AlAs (F-43m), Mn on Al's site at the Al core of the 90° Shockley partial, Burgers vector 1/6⟨112⟩, line along ⟨110⟩, glide plane (111), core structure: glide set, with the double-period reconstruction, one defect per 16.1 Å of line by r²SCAN (remark: this method missed its lab check in Si; includes the potential of a charged line, which depends on the cell) => binding energy to the dislocation (positive if they attract, Fermi level at mid-gap, charge +1 at the core and -1 in the bulk) 0.70 eV, binding energy to the dislocation (positive if they attract, charge +1) 2.08 eV, binding energy to the dislocation (positive if they attract, charge -1) 0.07 eV
gallium antimonide (F-43m), beryllium interstitial at the Ga-core 30-degree Shockley partial, Burgers vector 1/6⟨112⟩, line along ⟨110⟩, glide plane (111), core structure: glide set, with its core atoms paired along the line, one defect per 17.3 Å of line by r²SCAN (remark: this method missed its lab check in Si) => binding energy to the dislocation (positive if they attract, charge 0) 0.75 eV
aluminum nitride (P63mc), interstitial lithium at an undissociated basal-plane screw dislocation, Burgers vector 1/3⟨11-20⟩, line along ⟨11-20⟩, core structure: shuffle set, in the middle of a six-membered ring, one defect per 12.4 Å of line by dielectric-dependent r2SCAN hybrid on r2SCAN geometries (remark: the same calculation in r2SCAN missed its lab check in Si) => binding energy to the dislocation (positive if they attract, charge +1) 0.25 eV
gallium phosphide (F-43m), lithium interstitial at the P-core 90-degree Shockley partial, Burgers vector 1/6⟨112⟩, line along ⟨110⟩, glide plane (111), core structure: glide set, with the double-period reconstruction, one defect per 15.4 Å of line by r²SCAN (remark: this method missed its lab check in Si; includes the potential of a charged line, which depends on the cell) => binding energy to the dislocation (positive if they attract, Fermi level 0.45 eV above the valence band) -0.05 eV, binding energy to the dislocation (positive if they attract, Fermi level 1.15 eV above the valence band) 1.33 eV
silicon carbide (P63mc), silicon interstitial at an a-type edge dislocation threading along [0001], 4H stacking, [0001] line with b = 1/3⟨11-20⟩, glide on (1-100), lowest-energy reconstruction found for the core, single defect per 10.1 Å length of dislocation by HSE06 on r2SCAN geometries (remark: the same calculation in r2SCAN missed its lab check in Si; may not be converged with the cell's size; a better reconstructed core would probably bind less; may include the metastable core's own relaxation) => binding energy to the dislocation (positive if they attract, Fermi level 0.97 eV above the valence band) 9.75 eV, binding energy to the dislocation (positive if they attract, Fermi level 1.89 eV above the valence band) 11.19 eV
boron phosphide (F-43m), manganese on the boron sublattice at the B-core 30° Shockley partial dislocation, Burgers vector 1/6⟨112⟩, line along ⟨110⟩, glide plane (111), core structure: glide set, with its core atoms paired along the line, one defect per 12.8 Å of line by HSE06 on r2SCAN geometries (remark: the same calculation in r2SCAN missed its lab check in Si) => binding energy to the dislocation (positive if they attract, Fermi level at mid-gap, charge 0 at the core and -1 in the bulk) 1.80 eV, binding energy to the dislocation (positive if they attract, charge +1) 2.53 eV, binding energy to the dislocation (positive if they attract, charge 0) 1.86 eV
zinc oxide (P63mc), Na_Zn at an (a+c)-type threading mixed dislocation, b = 1/3⟨11-23⟩, line direction [0001], slip plane (1-100), lowest-energy core found, one defect every 10.4 Å along the line by r²SCAN (remark: this method missed its lab check in Si; may not be converged with the cell's size) => binding energy to the dislocation (positive if they attract, Fermi level 0.11 eV above the valence band) 0.89 eV, binding energy to the dislocation (positive if they attract, Fermi level 1.19 eV above the valence band) 0.70 eV
germanium (Fd-3m), substitutional Pb on the Ge site at the 30° Shockley partial dislocation, Burgers vector 1/6⟨112⟩, line along ⟨110⟩, glide plane (111), core structure: glide set, with its core atoms paired along the line, one defect per 16.1 Å of line by HSE06 on r2SCAN geometries (remark: the same calculation in r2SCAN missed its lab check in Si; an electronic state is unsure) => binding energy to the dislocation (positive if they attract, Fermi level 0.11 eV above the valence band) 0.33 eV, binding energy to the dislocation (positive if they attract, Fermi level 0.61 eV above the valence band) 0.33 eV